Simulation summary

BiNb₂Ta (P4₂/mmc, No. 131) by r2SCAN, with independent particles -> k_film(193 nm) 2.33, real part of the film's complex refractive index at 193 nm 1.85, thickness needed to block 193 nm light to OD 3 46 nm
Bi₅Sn₂In₅ (C2/m, No. 12) by r2SCAN+rVV10, with independent particles -> k_film(193 nm) 1.95, real part of the film's complex refractive index at 193 nm 0.36
AlIn₁₈Zn₅O₅N₁₉ (Pm, No. 6) by r2SCAN+rVV10 with the gap of HSE06, with independent particles -> k_film(193 nm) 1.13, real part of the film's complex refractive index at 193 nm 2.22
As₂O₂S (P1, No. 1) by r2SCAN+rVV10 with the gap of HSE06, with independent particles -> k_film(193 nm) 1.19, real part of the film's complex refractive index at 193 nm 2.20
Sr₅Ge₂N₆ (C2/c, No. 15) by r2SCAN with the gap of HSE06, with independent particles -> k_film(193 nm) 1.16, real part of the film's complex refractive index at 193 nm 2.32
ReTa₂B₂ (P4/mbm, No. 127) by r2SCAN, with independent particles -> k_film(193 nm) 2.31, real part of the film's complex refractive index at 193 nm 1.99, thickness needed to block 193 nm light to OD 3 46 nm
Pb2ScSbO6 (R3) by r2SCAN with the gap of HSE06, with independent particles -> k_film(193 nm) 1.23, real part of the film's complex refractive index at 193 nm 2.09
CaGeN2 (Pca21) by r2SCAN with the gap of HSE06, with independent particles -> k_film(193 nm) 1.08, real part of the film's complex refractive index at 193 nm 2.61
Bi₅InCd₂ (Cm, No. 8) by r2SCAN+rVV10, with independent particles -> k_film(193 nm) 1.93, real part of the film's complex refractive index at 193 nm 0.49, thickness needed to block 193 nm light to OD 3 61 nm
GeSeS (C2) by r2SCAN with the gap of HSE06, with independent particles -> k_film(193 nm) 1.25, real part of the film's complex refractive index at 193 nm 1.98
GaTaOs₂ (Fm3̄m, No. 225) by r2SCAN+rVV10, with independent particles -> k_film(193 nm) 2.93, real part of the film's complex refractive index at 193 nm 1.85, thickness needed to block 193 nm light to OD 3 36 nm
CaCs₂H₄ (I4/mmm, No. 139) by r2SCAN with the gap of HSE06, with independent particles -> k_film(193 nm) 0.78, real part of the film's complex refractive index at 193 nm 1.75
MnB (Cmcm, No. 63) by r2SCAN, with independent particles -> k_film(193 nm) 1.98, real part of the film's complex refractive index at 193 nm 1.88, thickness needed to block 193 nm light to OD 3 54 nm
Hf₃CaC₂N₂ (R3̄m, No. 166) by r2SCAN, with independent particles -> k_film(193 nm) 1.40, real part of the film's complex refractive index at 193 nm 2.39
Pd₁₂O₆BrCl₁₁ (P2₁, No. 4) by r2SCAN with the gap of HSE06, with independent particles -> k_film(193 nm) 1.14, real part of the film's complex refractive index at 193 nm 2.18
AlGaI₄ (P2₁2₁2₁, No. 19) by r2SCAN with the gap of HSE06, with independent particles -> k_film(193 nm) 1.17, real part of the film's complex refractive index at 193 nm 2.14